Calculated properties

Cd3Pb2Sn3S8 (Pmm2, #25); r2SCAN; enthalpy of mixing ΔH_mix from the Pmm2 end members Pb5Sn3S8 and Cd5Sn3S8 31.25 meV/atom